r2SCAN+rVV10 predicts that an Ta_6 cluster adsorbed on the α-cristobalite SiO2(101) surface at a coverage of 4.9 single silanols/nm² (energetically preferred flat adsorption geometry) (remark: may include a change of the surface itself; the flat form isn't level) has a d_min(Ta-Ta) in the cluster of 2.31 Å, a closest contact with a surface O atom of 2.11 Å, a net Bader charge of the cluster of 1.27 e, a net spin magnetisation of the cluster by Hirshfeld partitioning of 0.1 Bohr magnetons and a cluster adhesion energy referenced to the unrelaxed gas-phase cluster in its supported shape (positive means bound) of 4.46 eV.

r2SCAN+rVV10 predicts that pyridine adsorbed on clean (111) surface of platinum (surface cell area 1.07 nm²) (remark: its electronic state is in doubt) has a difference in cell dipole moment, after minus before adsorption (positive if its positive end points outward) of 0.66 e Å, an adsorption-induced change in work function, ΔW of -1.12 eV, a ΔZPE for adsorption of 0.00 eV and an entropy of adsorption in the harmonic approximation at 250 °C and 1 bar of -209 J/(mol K).

ωB97M-V//ωB97X-D3(BJ) predicts that the gas-phase dissociation Mo(iPrCp)H⁺ → MoH⁺ + iPrCp (remark: not checked against measurements; a ground state's spin is unsure) has a dissociation energy (T = 0 K) of 4.54 eV.

DD-PBE0 predicts that O interstitial defect in amorphous InGaZnO4, cooling rate = 270 K/ps (at a site where it rests at charge 0 as a peroxide ion, with O bonded to In at 2.16 Å, In at 2.19 Å, Zn at 2.37 Å, and O bonded to Zn at 1.96 Å, Zn at 2.06 Å) (remark: a learned potential made the glass; not checked against measurements, and a related check on crystals missed; a single hole may be bound too weakly; one site in one model; a lower form of another sort isn't counted) has a trap depth Ec − Et (0/−1) of 0.79 eV, a trap depth Ec − Et (−1/−2) of 1.82 eV, an acceptor ionization energy (0/−1) of 2.71 eV and a trap level Et − Ev (−1/−2) of 1.69 eV.

transition-state theory on HSE06-D3(BJ)//r2SCAN+rVV10 predicts that the reaction [C4H12NSi]* + Hf(NMe2)4 → NMe2* + [C4H12NSi]Hf(NMe2)3* (Hf(NMe2)4 = tetrakis(dimethylamido)hafnium) at a full inhibitor layer of (dimethylamino)trimethylsilane (bound by SiMe3(NMe2) → SiC4H12N* + CH3*; 0.9 per nm²) on adsorbate-free amorphous Al2O3 (1.11 nm² surface unit cell, gas-phase pressure of 10 Pa) (remark: not checked against measurements; a higher saddle may lie on the way; an unconfirmed saddle; one patch of a glass that a learned potential made; with estimated vibrations) has an Arrhenius Ea of the reaction from the adsorbed state at 250 °C of 1.24 eV, a base-10 logarithm of the unimolecular rate constant from the adsorbed state in s⁻¹ at 250 °C of -1.2, a log10 kr (reverse reaction, kr in s⁻¹) at 250 °C of 3.9 and a log10(forward TOF / s⁻¹) at 250 °C, without the back reaction of -4.7.

HSE06 on r2SCAN geometries predicts that a Ga atom (bonded to 4 O; to 5 O without the defect; 3.98 Å from the defect) at interstitial H (charge -1; as H on metal; nearest metals Zn at 1.7 Å, Zn at 1.9 Å, Zn at 2.3 Å, Zn at 2.8 Å and Zn at 3.0 Å) in Ga-Zn-O in the amorphous phase (Ga:Zn at. ratio 1:1) (remark: such values missed their lab check; a learned potential made the glass; usually not the lowest form at this charge; includes a lasting rearrangement of the glass) has a NQCC C_Q for Ga-71 of -25.0 MHz.

r2SCAN+rVV10 predicts that the reaction EtI → C2H4* + I* + H* (in which further bonds part too; EtI = iodoethane) on clean (110) surface of tungsten (surface cell area 1.13 nm²) (remark: a structure isn't fully relaxed) has a net Bader charge of the reacting W atom at the TS of 0.06 e, a net Bader charge of the reacting C atom at the TS of -0.10 e and a net Bader charge of the reacting I atom at the TS of -0.30 e.

CCSD(T)//ωB97X-D3(BJ) gives the gas-phase dissociative electron attachment e⁻ + InMe3(OH2) → InMe2(OH2)⁻ (as loosely held pieces) + CH3 (remark: not checked against measurements) a thermochemical onset at 0 K of 1.41 eV.

HSE06 (partly with r2SCAN force constants) + T-matrix and Boltzmann transport predicts that Rh on the Si site in 4H-silicon carbide (polytype 4H, site Si_h, q = +1, N_def = 1E20 cm^-3, carrier scattering excluded, direction-averaged) (remark: the same calculation in r2SCAN missed its lab check on dopants that give free carriers; the defect's scattering is probably a little low; from a small supercell, whose images affect the defect strongly) has a phonon heat conductivity at a temperature of 200 K of 278 W/m-K, a phonon heat conductivity at a temperature of 400 K of 137 W/m-K and a phonon heat conductivity at a temperature of 600 K of 95.5 W/m-K.

rev-vdW-DF2 gives a 3-atom Co cluster on bare β-Si3N4(0001) (unreacted with the surface) (remark: the same calculation in r2SCAN+rVV10 missed its lab check; a much lower form may have been missed; the surface is metastable, as it has a lower form) an energy of the heaped or upright form less the flat-lying form of 2.97 eV.

transition-state theory on rev-vdW-DF2//r2SCAN+rVV10 predicts that the reaction MoOCl4 → MoOCl3* + Cl* at a full inhibitor layer of 3-hexyne (bound by hexyne → C6H9* + ½ H2; 3.3 per nm²), less one molecule per cell, on clean (110) surface of molybdenum (1.54 nm² surface unit cell, gas-phase pressure of 10 Pa) (remark: not checked against measurements; an upper limit; other bonds change too; with estimated vibrations) has a common logarithm of the net per-site reaction rate in s⁻¹ at 250 °C, competition from other reactions ignored of 4.2, a common logarithm of the net per-site reaction rate in s⁻¹ at 400 °C, competition from other reactions ignored of 4.1 and a common logarithm of the net per-site reaction rate in s⁻¹ at 550 °C, competition from other reactions ignored of 4.1.

r2SCAN+rVV10 gives Sn-doped BaTiO3 perovskite (1 Sn replacing Ti per 8 f.u.) (at zero stress) (remark: not checked against measurements) a ΔE vs. 0.875 BaTiO3 (perovskite) + 0.125 BaSnO3 (perovskite) of -5.7 meV per formula unit.

r2SCAN + dilute-defect thermodynamics gives an Y antisite on the Si site in yttrium monosilicide (Cmcm) (remark: not checked against measurements) an effective E_f of the defect in stoichiometric material at low T of 4.79 eV.

scalar-relativistic MP2 gives the O–Sn pair (neutral atoms, isolated) (lowest-lying state found, central collision (b = 0), energy in the centre-of-mass frame) (remark: not checked against measurements) a minimum internuclear distance at a collision energy of 1000 eV of 0.4674 Å and a minimum internuclear distance at a collision energy of 3000 eV of 0.3015 Å.

ωB97M-V//ωB97X-D3(BJ) gives the gas-phase dissociation BCl2(OtBu)⁻ → BCl(OtBu) + Cl⁻ (remark: not checked against measurements; the ion is at best metastable; a dipole-bound anion wouldn't show in this basis) a dissociation energy (T = 0 K) of 1.19 eV.

HSE06 predicts that Co on Hf's site in monoclinic HfO2 (P21/c) (charge -2, spin 3/2, about C1 symmetry, nucleus: Hf with 7 O at 1.97 to 2.29 Å, 3.84 Å from the atom with the most spin) has a Voronoi atomic spin population ρ of 0.004 electrons and an atomic d spin population ρd (PAW sphere) of 0.004 electrons.

HSE06 predicts that Na on the Ti site in anatase (titanium dioxide) (remark: the host's gap is unsure) has a trap level Et − Ev (+3/+2) of 1.17 eV, a trap depth Ec − Et (+3/+2) of 2.52 eV, a trap level Et − Ev (+2/0) of 1.35 eV and a trap depth Ec − Et (+2/0) of 2.33 eV.

r2SCAN gives an O atom (bonded to 2 In, 1 Ga and 1 Zn; 3.09 Å from the defect) at an O vacancy (charge 0; the missing O was bonded to 3 In; nearest metals In at 1.8 Å, In at 1.9 Å, In at 2.5 Å, In at 3.2 Å and Zn at 3.5 Å) in amorphous mixed oxide of indium, gallium and zinc in the atomic proportions 2:1:2 (remark: such values missed their lab check; a learned potential made the glass) a ¹⁷O QCC (C_Q) of 2.80 MHz and an electric field gradient asymmetry parameter of 0.88.

LAK on r2SCAN geometries predicts that an O atom (bonded to 1 In, 1 Ga and 1 Zn; 2.99 Å from the defect) at interstitial H (charge +1; as a hydroxyl; nearest metals Ga at 2.4 Å, Ga at 2.4 Å, Ga at 2.7 Å, Ga at 2.8 Å and Ga at 3.2 Å) in amorphous mixed oxide of indium, gallium and zinc in the atomic proportions 1:2:1 (remark: such values missed their lab check; a learned potential made the glass; includes a lasting rearrangement of the glass) has a ¹⁷O QCC (C_Q) of 5.26 MHz.

BEEF-vdW on rescaled rev-vdW-DF2 geometries predicts that the Si-terminated CoSi2(111) surface with one Si atom at 4.5 Å depth replaced by Ni (remark: the same calculation in rev-vdW-DF2 missed its lab check on pure metals; the thin clean slab is slightly more stable with its upper planes slid) has a substitutional incorporation energy of Ni from its ferromagnetic elemental solid, with the displaced Si placed in solid Si of 0.64 eV and a segregation energy ΔE_seg referenced to a like site 6.1 Å beneath the surface (negative values favour this site) of -0.01 eV.

rev-vdW-DF2//r2SCAN+rVV10 gives TMGa on the bare GaN(10-10) surface (1.01 intact molecules per nm²) (remark: not checked against measurements; at best metastable, as a reacted form is lower in r2SCAN+rVV10) an adsorption energy (negative if bound) of -1.36 eV.

ωB97X-D3(BJ) gives gaseous HNCO (name: isocyanic acid) a harmonic wavenumber of normal mode 1 of 6 in order of increasing frequency of 569 cm^-1, a harmonic wavenumber of normal mode 2 of 6 in order of increasing frequency of 652 cm^-1, a harmonic wavenumber of normal mode 3 of 6 in order of increasing frequency of 797 cm^-1, a harmonic wavenumber of normal mode 4 of 6 in order of increasing frequency of 1356 cm^-1, a harmonic wavenumber of normal mode 5 of 6 in order of increasing frequency of 2352 cm^-1 and a harmonic wavenumber of normal mode 6 of 6 in order of increasing frequency of 3714 cm^-1.

B3LYP-D4/C-PCM gives the first intermediate in the aqueous cleavage of the Si-N bond of Si(NH2)3-NHSiH3 (a cluster model of silicon nitride) by HF with HCl (3 further explicit waters, etchant at 1 mol/L, its parts already together, associative path; at this point: adduct) a Si–N_LG distance (LG: leaving group) of 1.719 Å, an internuclear separation R(Si–F) of the new bond of 1.704 Å and a ∠(new ligand–central atom–leaving group) of 92 °.

LAK on r2SCAN geometries gives an O atom (bonded to 3 In and 1 Zn; 3.18 Å from the defect) at an O vacancy (charge +2; the missing O was bonded to 3 In and 1 Zn; nearest metals In at 2.2 Å, In at 2.6 Å, Zn at 2.7 Å, In at 2.7 Å and In at 3.3 Å) in amorphous mixed oxide of indium, gallium and zinc in the atomic proportions 2:1:1 (remark: such values missed their lab check; a learned potential made the glass; includes a lasting rearrangement of the glass) a ¹⁷O QCC (C_Q) of 2.64 MHz.